{"compound": "thortveitite (scandium disilicate)", "space_group": "C2/m, monoclinic", "system": "neutral Sc vacancy defect (Vac(Sc)), 33-atom supercell, referenced to the pure elements", "method": "MACE-MPA-0+D3(BJ) (machine-learned potential)", "E_f [eV]": 13.9}